Simulation summary

When interstitial O near the SiO$_2$/Si$_{0.75}$Ge$_{0.25}$(110) interface, with Si$_{0.75}$Ge$_{0.25}$ strained to match Si (8.7 Å into the Si0.75Ge0.25 from interface 1, bonded to 2 Si at charge 0) is calculated with HSE06 (remark: one site in one model; shallow levels aren't counted), the charge state stable throughout the band gap of Si$_{0.75}$Ge$_{0.25}$ is 0.00 e.
We ran HISS on N on Si's site with added H near the interface of pseudomorphic Si0.75Ge0.25 on Si(001) (7.9 Å into the Si0.75Ge0.25 from interface 1) (remark: one site in one model; shallow levels aren't counted; the passivant doesn't stay bonded at the defect) and found that its charge state stable throughout the band gap of Si$_{0.75}$Ge$_{0.25}$ is 0.00 e.
We ran TASK on B on Si's site with added H near the interface of HfO2/SiO2 on Si0.75Ge0.25(001) strained to Si (0.0 Å into the Si0.75Ge0.25 from interface 1, the upper (001) face of Si0.75Ge0.25 against SiO2) (remark: one site in one model; shallow levels aren't counted) and found that its charge state stable throughout the band gap of Si$_{0.75}$Ge$_{0.25}$ is 0.00 e.